| crystal | space group | case | theory | remark | result |
|---|---|---|---|---|---|
| tetragonal BaSn2P2 | P42mc | - | r2SCAN+rVV10 | - | density 4.88 g/cm3; energy above the convex hull of competing phases 55 meV per atom; cohesive energy of the solid 3.81 eV atom⁻¹ |
| orthorhombic BaSi6ON8 | Imm2 | - | r²SCAN | - | average volume per atom 11.9 Å^3/atom |
| tetragonal Y2Cu2In | P4/mbm | - | r²SCAN | - | B0 77 GPa |
| trigonal Eu2H3I | P-3m1 | - | r2SCAN+rVV10 | - | heat of formation -1.03 eV atom⁻¹ |
| orthorhombic Co7Ge(001) surface | Pmm2 | - | r²SCAN | - | surface energy σ 1.86 J/m^2 |
| NbCuGa | Amm2 | (102) surface | r²SCAN | - | surface energy σ 2.07 J/m^2 |
| rhombohedral Mg5SeS4 | R-3m | - | HSE | - | magnetic moment 0.00 Bohr magnetons per atom |
| monoclinic CuCoS4 | P21/c | - | r²SCAN | the magnetic order is undecided | largest atomic magnetic moment 0.78 μB; net magnetization 0.05 T; unsigned degree of spin polarisation at EF 57 %; lowest energy among non-FM spin configurations, referenced to FM 3 meV per magnetic atom |
| trigonal Tl4V2O7 | P-3m1 | - | HSE | - | theoretical bandgap 3.44 eV |
| rhombohedral Ti2Co3Sn2(0001) surface | R3m | - | r²SCAN | - | r²SCAN ΔE_ads(F) -2.451 eV |
| rhombohedral Fe6CoGe(11-20) surface | R-3m | slab: large | BEEF-vdW, on RPBE's structures | - | adsorption energy ΔE_O calculated with the BEEF-vdW functional -0.79 eV |
| orthorhombic Ra3WN4 | Pbca | - | r²SCAN | - | B0 46 GPa |
| hexagonal Pr(OH)3 | - | - | r²SCAN | 4f moments left out | magnetic moment 0.00 Bohr magnetons per atom |
| hexagonal CoIr | P-6m2 | - | r²SCAN | - | rigidity modulus 147 GPa; Young modulus 376 GPa |
| orthorhombic Ge3SiTe4 | Pmn21 | - | the study of doping limits (r2SCAN+rVV10, against HSE06's band edges) | - | n-type doping limit below the CBM 0.84 eV; p-type dopability limit above the valence band edge -0.19 eV |
| tetragonal AuSb2As(001) surface | P4mm | - | the study of adsorption in HSE06+D4 (starting from r2SCAN's structures) | on one of two sides that nearly tie | HSE06+D4 adsorption energy of hydrogen 0.36 eV |